Simulation summary

We ran Stillinger-Weber (force field) on trigonal Zn₃SSeTe [P3m1] and found that its volume is 23.9 Å³ per atom.
When orthorhombic Fe₃Mn₂ [Fmmm] (under uniaxial strain of -2.4% in the [010] direction) is calculated with PET-OMat-S (machine-learned potential), the volume is 11.2 Å³ per atom.